| compound | case | functional | remark | result |
|---|---|---|---|---|
| SiHF₂ on the silicon-terminated PtSi(011) surface, Miller index referred to axes b < a < c | - | rev-vdW-DF2 | - | net atoms-in-molecules (AIM) charge of the adsorbate -0.02 e; change in work function due to adsorption of one adsorbate per 1.58 nm² 0.12 eV; ω_max of the adsorbate (harmonic) 2164 cm^-1 |
| OH/Rh(111) | - | rev-vdW-DF2 | - | net atoms-in-molecules (AIM) charge of the adsorbate -0.46 e; change in work function due to adsorption of one adsorbate per 1.01 nm² -0.46 eV; ω_max of the adsorbate (harmonic) 3630 cm^-1 |
| atomic oxygen on bare m-ZrO₂(1̄11) | coverage 0.75 per nm² | r2SCAN+rVV10 | - | net QTAIM charge of the adsorbate -0.63 e; E_vac(after adsorption) − E_vac(before adsorption) 0.07 eV; adsorbate magnetic moment, Hirshfeld spin analysis, magnitude 0.00 μB |
| flake-C13 adsorbed on Ir(211) | flake-C13: three fused rings of six bare carbon atoms, around one that they share | rev-vdW-DF2 | - | net atoms-in-molecules (AIM) charge of the adsorbate -1.43 e; change in work function due to adsorption of one adsorbate per 1.82 nm² -0.05 eV; ω_max of the adsorbate (harmonic) 1459 cm^-1 |
| Mo(C6H6)2 adsorbed on Si(100)-(2×1), with one Cl on each dimer atom | coverage 0.85 per nm², intact | r2SCAN+rVV10 | the gap nearly closes, so it's sensitive to the cell and method | net QTAIM charge of the adsorbate 0.43 e; E_vac(after adsorption) − E_vac(before adsorption) -1.81 eV; adsorbate magnetic moment, Hirshfeld spin analysis, magnitude 0.41 μB |
| surface-bound CH₃CHCH on silicon-terminated TaSi₂(101̄2) | - | rev-vdW-DF2 | - | net atoms-in-molecules (AIM) charge of the adsorbate -0.86 e; change in work function due to adsorption of one adsorbate per 1.53 nm² -0.42 eV; ω_max of the adsorbate (harmonic) 3022 cm^-1 |
| PCl3 adsorbed on α-cristobalite SiO2(101) with 4.9 single silanols per nm² | coverage 0.61 per nm², intact | r2SCAN+rVV10 | - | net QTAIM charge of the adsorbate 0.02 e; E_vac(after adsorption) − E_vac(before adsorption) -0.01 eV |
| TiNCl3 adsorbed on N/Ti-terminated TiN(100) | - | rev-vdW-DF2 | - | net atoms-in-molecules (AIM) charge of the adsorbate -1.33 e; change in work function due to adsorption of one adsorbate per 1.07 nm² 1.51 eV; ω_max of the adsorbate (harmonic) 766 cm^-1 |
| adsorbed C atom on C-precovered Mo(321), precoverage 9.0 × 10¹⁴ cm⁻² | 1.11 nm² cell | rev-vdW-DF2 | the surface itself rearranges; the layer rearranges into a higher form than its reference, and a lower one may exist; the search may have missed a lower arrangement of the layer; may include a further rebuilding of the surface | net atoms-in-molecules (AIM) charge of the adsorbate -1.32 e; work function change upon adsorption, ΔΦ 0.11 eV; ω_max of the adsorbate (harmonic) 724 cm^-1 |
| CH3C adsorbed on Al-terminated θ-CuAl2(001) | - | rev-vdW-DF2 | - | net atoms-in-molecules (AIM) charge of the adsorbate -1.98 e; change in work function due to adsorption of one adsorbate per 1.46 nm² -0.01 eV; ω_max of the adsorbate (harmonic) 2946 cm^-1 |
| surface-bound SiF₃ on silicon-terminated CoSi₂(111) | - | rev-vdW-DF2 | - | net atoms-in-molecules (AIM) charge of the adsorbate -0.15 e; change in work function due to adsorption of one adsorbate per 1.12 nm² 0.63 eV; ω_max of the adsorbate (harmonic) 847 cm^-1 |
| AlMe3 adsorbed on GaN(0001), with three Cl for every four top Ga atoms | coverage 0.95 per nm², intact | r2SCAN+rVV10 | the slab has an unscreened polarization field; at best metastable, as a reacted form is lower in r2SCAN+rVV10; a bond of the surface opens | net QTAIM charge of the adsorbate 0.38 e; E_vac(after adsorption) − E_vac(before adsorption) -0.25 eV |
| Hf/N-terminated HfN(100) with adsorbed Hf(NH₂)(HF)F | - | rev-vdW-DF2 | the program warned about an electronic state; some starts fell apart, so it may be short-lived | net atoms-in-molecules (AIM) charge of the adsorbate -0.25 e; change in work function due to adsorption of one adsorbate per 1.03 nm² -0.02 eV; ω_max of the adsorbate (harmonic) 3394 cm^-1 |
| Al/Ni-terminated NiAl(110) with adsorbed CH₃C(CH₂)N | - | rev-vdW-DF2 | - | net atoms-in-molecules (AIM) charge of the adsorbate -1.50 e; change in work function due to adsorption of one adsorbate per 0.94 nm² -0.54 eV; ω_max of the adsorbate (harmonic) 3019 cm^-1 |
| H₂S adsorbed on a β-Si₃N₄(0001) surface terminated with 6.0 NH₂ nm⁻² and 6.0 NH nm⁻² | coverage 0.67 per nm², intact | r2SCAN+rVV10 | - | net QTAIM charge of the adsorbate -0.05 e; E_vac(after adsorption) − E_vac(before adsorption) 0.45 eV |
| CH₃CHC/Ru(101̄1) | - | rev-vdW-DF2 | - | net atoms-in-molecules (AIM) charge of the adsorbate -0.58 e; change in work function due to adsorption of one adsorbate per 0.93 nm² -0.45 eV; ω_max of the adsorbate (harmonic) 2996 cm^-1 |